## Au2CuAg3In8 in P1, No. 1
r²SCAN+D3(BJ)-ATM results
remark: doubtful: it includes the strain energy of another functional's geometry
excess enthalpy over a mechanical mixture of C2/m AuAg2In4 and C2/m AuCu2In4: 7.912 meV/atom